r2SCAN meta-GGA run on Ru2BiO6 in P-31m finished: cell volume per atom = 13 Å3/atom
MACE-MPA-0 (machine-learned potential) run on V6GaN in R-3 finished: cell volume per atom = 13 Å3/atom
MACE-MPA-0 (machine-learned potential) run on BaSrCo4C4 in I422 finished: cell volume per atom = 17 Å3/atom
r2SCAN+D3(BJ) run on SrMn2O8 in P-3m1 finished: cell volume per atom = 15 Å3/atom